With ωB97X-D3(BJ), we obtain for gaseous IrCl2⁺ (quintet, cation of: iridium dichloride) a Hirshfeld charge q(Ir) of 0.79 e, a Hirshfeld atomic charge of each Cl of 0.10 e, a Hirshfeld spin density on Ir of 3.00 and a Hirshfeld atomic spin population of each Cl of 0.50.

Calculations on F replacing O next to P replacing Si in alpha-quartz silicon(IV) oxide (charge 0, C1 symmetry, local vibrational mode: the 2nd highest of 3, mainly a stretch of Si-F, in a phonon gap) with RPBE at r2SCAN's lattice (remark: its lab check passed, but had no case like this) yield an ω_harm of 910 cm-1.

With ωB97M-V//ωB97X-D3(BJ), we obtain for the gas-phase dissociative electron attachment e⁻ + Mo(NtBu)H2 → MoH2⁻ + NtBu (remark: not checked against measurements) a thermochemical threshold at 0 K of 3.37 eV.

With r2SCAN on r2SCAN+rVV10 geometries, we obtain for an O atom (in C5MoO5; bonded to C; 3.6 Å above the adsorbate-free surface's top heavy atom; one of 2 alike) of reacted Mo(CO)6 (split into C5MoO5 (on Mo and O) and CO (on Mo)) on O-covered Mo(110) (0.50 ML, threefold sites, 2×1) (surface coverage 0.89 nm⁻²) (remark: other products may be lower) a net Bader charge of the oxygen atom in the ground state of -1.11 e, a final-state Bader charge of O, including the core-hole charge of -0.72 e, an extra electrons in the adsorbate's Bader volumes with the core hole relative to the ground state (overestimate of charge transfer) of 0.89 and a range of initial-state O 1s core-level shifts among like atoms (max − min) of 0.17 eV.

Calculations on a Zn atom (bonded to 3 O at 1.88 to 1.99 Å) in amorphous Ga-Zn-O with Ga:Zn = 1:1 (defect-free, melt-quenched sample 2) with HSE06 on r2SCAN geometries (remark: such values missed their lab check; a learned potential made the glass) yield an electric quadrupole interaction constant C_Q(⁶⁷Zn) of 44.8 MHz.

With r2SCAN + defect scattering theory, we obtain for the Si vacancy in CoSi2 (cobalt disilicide) (space group Fm-3m, #225) (remark: not checked against measurements) a dilute-limit defect resistivity per at.% of 19.4 μΩ cm per at.%.

With r2SCAN+rVV10, we obtain for the reaction B-O + HF → B-F + H-O of one molecule with one B-O bond in borosilicate glass with four B to 15 Si (modelled as Si30B8O72) (at one 1.36 Å bond picked as typical, with the attacked B bonded to 3 O, and the leaving O to 1 B and 1 Si at an angle of 145° to the bond) (remark: the glass is a bond-switching model) a ZPE correction to the energy of the unreacted molecule next to the bond (relative to the free gas and bare glass) of 0.08 eV.

With r²SCAN, we obtain for a Zn atom (bonded to 5 O; to 4 O without the defect; 3.92 Å from the defect) at interstitial H (charge -1; as a hydroxyl; nearest metals Zn at 2.4 Å, Zn at 2.5 Å, In at 2.6 Å, In at 2.6 Å and In at 3.1 Å) in amorphous phase of In-Ga-Zn-O with 5:1:6 cation stoichiometry (remark: such values missed their lab check; a learned potential made the glass; it may ionize in a larger cell; metals trap two of the electrons, and in HSE06 such forms are almost never as stable as charge +1; includes a lasting rearrangement of the glass) an electric quadrupole interaction constant C_Q(⁶⁷Zn) of 18.1 MHz and an asymmetry parameter of the nuclear quadrupole interaction of 0.35.

Calculations on the gas-phase silylation Rh(cod)Cp + SiH4 → Rh(SiH3)(cod) + CpH (cod: 1,5-cyclooctadiene) with PBE0-D3(BJ) on a saddle from the learned potential OrbMol-v2 (remark: not checked against measurements; DFT didn't confirm this saddle) yield a ΔEel(separated reactants → TS) for step 1 of 2 on the singlet potential energy surface of 67.5 kJ/mol.

With r2SCAN+rVV10, we obtain for a single Cu adatom on Co(0001) with Bi in a quarter of its top layer (remark: not checked against measurements; the adatom is metastable, as it's lower once it enters or rearranges the surface; the added element's arrangement is assumed) a lowest hopping diffusion barrier of 0.424 eV and an exchange diffusion barrier with a surface atom of 0.680 eV.

With HSE06, we obtain for gadolinium-doped wurtzite Ga0.75Sc0.25N (2.08% of cation sites) (stress-free, Ga35Sc12GdN48 SQS supercell, one configuration, monodomain) (remark: not checked against measurements) a piezoelectric stress constant e33 of 1.51 C/m2, a piezoelectric stress constant e31 of -0.49 C/m2, a piezoelectric stress constant e15 of -0.27 C/m2 and an e31,f of -1.17 C/m2.

With PBE0-D4//rev-vdW-DF2, we obtain for solid Ru(C5H6ClO2)3 (C5H6ClO2 has SMILES CC(=O)C(Cl)=C(C)[O-]) (molecular crystal, space group C2/c, 2 formula units per primitive cell, hypothetical packing copied from the Fe analogue) (remark: the same calculation in rev-vdW-DF2 missed its lab check on differences between like compounds) a sublimation energy at 0 K without ZPE of 134.0 kJ/mol, an enthalpy of sublimation at 298 K, estimated as the static sublimation energy minus 2RT of 129.0 kJ/mol and a D4 dispersion correction to the static sublimation energy of 159.4 kJ/mol.

Calculations on the reaction Mo(NH)Cl* → MoCl* + NH* on Mo/N-terminated β-Mo2N(001) with rev-vdW-DF2 (remark: this method missed its lab check) yield an activation energy from the adsorbed reactant of 1.34 eV.

With HSE06 (relaxed in HSE06), we obtain for interstitial F in amorphous Ga2O3 (at a site where it rests at charge -1 as a fluoride ion, with F bonded to Ga at 2.01 Å, Ga at 2.02 Å, Fermi level at the conduction band minimum, against ½F2) (remark: a learned potential made the glass; not checked against measurements; one site in one model) an energy required to form the defect in charge state -1 of -3.93 eV.

With PBE0-D3(BJ)//ωB97X-D3(BJ), we obtain for the gas-phase dissociation AlMe3(CO) → AlMe3 + CO (remark: not checked against measurements) a BDE at 0 K of 0.35 eV.

Calculations on 2H-WSe2 (P63/mmc) doped on the Se site to P/(P + Se) = 6.25% (2.0×10²¹ cm⁻³) (undoped r2SCAN+rVV10 cell shape and volume, layered bulk with periodically placed neutral dopants) with r2SCAN on r2SCAN+rVV10 geometries (remark: not checked against measurements) yield a SOC-induced change in E_VBM − EF (undoped host, rigid-band approximation, same hole concentration) of -0.028 eV.

Calculations on the recoil ejection of SiF2 from the surface of Si0.5Ge0.5(100)(2×1) with one H at each end of every dimer, after taking up 1.6 × 10¹⁴ HF/cm² (kick along the outward normal to the group SiF2 as a whole, which has 1 Si-Si and 1 Si-Ge bonds to the surface and whose Si lies 1.45 Å below the highest atom, 1.22 nm² cell at 0 K, one trajectory after a recoil of 4.909 eV) with r2SCAN molecular dynamics yield a magnetisation integrated within the SiF2 group's atomic spheres at t = 464.8 fs of 0.00 Bohr magnetons.

Calculations on a C atom (in a molecule with no bond to the surface; bonded to 3 H and Si; one of 6 alike) of intact adsorbed SiMe3(NHSiMe3) on amorphous InGaZnO4 with 6.9 OH groups/nm² (surface coverage 0.86 nm⁻²) with r2SCAN ΔSCF on r2SCAN+rVV10 geometries (remark: its lab check passed, but had no case like this; one small patch, and a learned potential made the glass; the surface is metastable, as it has a lower form) yield a C 1s binding energy (referenced to the vacuum level of the adsorbate-free surface, calibrated to one measured line) of 289.27 eV.

Calculations on one Pt atom on free-standing pristine graphene, at 4% biaxial tension with r2SCAN+rVV10 (remark: not checked against measurements) yield a cross-layer diffusion barrier starting at the landing site of 6.52 eV.

Calculations on a Ga atom (neighbours O at 1.87, 1.88, 1.90, 2.01 and 2.21 Å; nearest metal Ga at 3.08 Å; 4.47 Å from the defect) at an O vacancy (charge +1; the missing O was bonded to 1 In and 2 Ga; nearest metals Ga at 1.8 Å, Ga at 2.0 Å, In at 3.1 Å, Ga at 3.2 Å and Zn at 3.3 Å) in amorphous phase of In-Ga-Zn-O with 1:4:1 cation stoichiometry with r²SCAN (remark: not checked against measurements; a learned potential made the glass; this method's Ga and In couplings were 30 to 70% too small in two measured radicals; the isotropic part lacks core polarization; this form is never the stable one in HSE06) yield an isotropic average Tr(A)/3 of the ⁶⁹Ga hyperfine tensor of 85.1 MHz, a principal value of A(⁶⁹Ga) with the smallest magnitude of 83.0 MHz, a ⁶⁹Ga hyperfine coupling Ayy (intermediate-magnitude principal value) of 83.6 MHz and a ⁶⁹Ga HFC tensor principal value of greatest magnitude of 88.6 MHz.

With LAK ΔSCF on r2SCAN geometries, we obtain for a metal with a share of the trapped electrons at interstitial H (charge -1; with two electrons trapped on metals) in amorphous In-Zn oxide (In:Zn = 1:3) (remark: not checked against measurements; a learned potential made the glass; without the cell's charged background, about 0.2 eV higher per unit of positive charge; most sites may ionize in a larger cell; some sites include a lasting rearrangement of the glass; most sites are probably less stable than at charge +1) a lowest Zn 2p binding energy shift among 9 Zn sites with respect to the Zn average in the defect-free film of -0.75 eV and a Zn 2p core-level binding energy shift relative to the Zn average in the defect-free film (maximum over 9 sites where the atom is Zn) of 0.08 eV.

Calculations on Ti substitution for Si at the (011) TB in MnP-type NiSi (Γ = 1/0.66 atoms/nm²) with r²SCAN (remark: not checked against measurements) yield a solute-induced change in the work of separation per solute atom in the Rice-Wang model, lowest-energy site on either fracture surface (negative = embrittling) of -0.21 eV, a solute-induced change in work of separation, with the solute at its most stable site on either fracture surface of -0.05 J m⁻² and a solute segregation energy to the free surface of NiSi, substitutional bulk reference, most favourable site on either fracture surface (negative favours segregation) of -0.16 eV.

With binary-encounter-Bethe (BEB) theory on Hartree-Fock orbitals with an ωB97M-V threshold, we obtain for gaseous C2F5Cl (name: chloropentafluoroethane) (remark: not checked against measurements) an electron energy at the peak of the ionisation cross section of 111 eV.

Calculations on the reaction Zr* + SnCl4(g) → [1 Sn in Zr's place]* + ZrCl4(g) at a top Zr atom (originally bonded to 6 O) on adsorbate-free m-ZrO2(-111) (1.33 nm² surface cell) with RPBE//r2SCAN+rVV10 (remark: not checked against measurements) yield a conversion-step reaction energy (negative = exothermic) of 1.68 eV.